Calculated properties

1. La2AgSn3 (Cm): SG4 average volume per atom 26.4 Å³/atom